We ran ωB97M-V/SMD//B3LYP-D4 on the first transition state in the aqueous cleavage of the Si-O bond of Si(CH3)2-O in the ring Si(CH3)2O(SiH2O)3 (a cluster model of a low-k organosilicate) by F⁻ (3 further explicit waters, etchant at 1 mol/L, associative path; at this point: Si-F forms) and found that its WBI of the Si–O bond to the leaving group is 0.68, its IAO-derived charge of the silicon center is 1.67 e, its IAO charge q(O) of the leaving atom is -1.00 e and its Wiberg bond index of the forming Si–F bond is 0.23.
We ran ωB97M-V/SMD//B3LYP-D4 on the first transition state of Si-O bond scission in Si(OSiH₃)F₂-OSiH₃ (cluster model of SiO₂) by acid hydrolysis with H₃O⁺ in water (1 further explicit water, etchant at 1 mol/L, associative path; at this point: Si-O forms) and found that its WBI of the Si–O bond to the leaving group is 0.76, its IAO-derived charge of the silicon center is 2.02 e, its IAO charge q(O) of the leaving atom is -1.02 e and its Wiberg bond index of the forming Si–O bond is 0.21.
We ran ωB97M-V/SMD//B3LYP-D4 on the first transition state in the aqueous cleavage of the Si-O bond of SiF3-OSi(OH)3 (a cluster model of SiO2) by water (helped by acetic acid) (3 further explicit waters, etchant at 1 mol/L, associative path; at this point: Si-O forms) and found that its WBI of the Si–O bond to the leaving group is 0.76, its IAO-derived charge of the silicon center is 2.08 e, its IAO charge q(O) of the leaving atom is -1.02 e and its Wiberg bond index of the forming Si–O bond is 0.23.
When the fifth intermediate in the aqueous cleavage of the Si-O bond of Si(NH2)2(OH)-OSiH3 (a cluster model of silicon oxynitride) by HF with HCl (3 further explicit waters, etchant at 1 mol/L, its parts already together, associative path; at this point: adduct) is calculated with ωB97M-V/SMD//B3LYP-D4, the WBI of the Si–O bond to the leaving group is 0.55, the IAO-derived charge of the silicon center is 1.84 e, the IAO charge q(O) of the leaving atom is -1.01 e and the WBI of the newly formed Si–F bond is 0.49.
When the third transition state in the aqueous cleavage of the Si-O bond of SiF3-OHf(OH)3 (a cluster model of a silicate of Hf) by water (helped by H3PO4) (3 further explicit waters, etchant at 1 mol/L, associative path; at this point: Si-O forms) is calculated with ωB97M-V/SMD//B3LYP-D4, the WBI of the Si–O bond to the leaving group is 0.53, the IAO-derived charge of the silicon center is 2.01 e, the IAO charge q(O) of the leaving atom is -0.84 e and the Wiberg bond index of the forming Si–O bond is 0.04.
When the intermediate in the aqueous cleavage of the Si-O bond of Si(OH)3-OTi(OH)3 (a cluster model of a silicate of Ti) by HF2⁻ (3 further explicit waters, etchant at 1 mol/L, associative path; at this point: adduct) is calculated with ωB97M-V/SMD//B3LYP-D4, the WBI of the Si–O bond to the leaving group is 0.54.
When the second transition state in the aqueous cleavage of the Si-O bond of SiF3-OHf(OH)3 (a cluster model of a silicate of Hf) by OH⁻ (3 further explicit waters, etchant at 1 mol/L, associative path; at this point: 2 H transfers) is calculated with ωB97M-V/SMD//B3LYP-D4, the WBI of the Si–O bond to the leaving group is 0.69, the IAO-derived charge of the silicon center is 1.98 e and the IAO charge q(O) of the leaving atom is -0.94 e.
When the second intermediate in the aqueous cleavage of the Si-O bond of SiF3-OH by H2PO4⁻ (3 further explicit waters, etchant at 1 mol/L, associative path; at this point: adduct) is calculated with ωB97M-V/SMD//B3LYP-D4, the WBI of the Si–O bond to the leaving group is 0.45, the IAO-derived charge of the silicon center is 2.04 e and the IAO charge q(O) of the leaving atom is -0.73 e.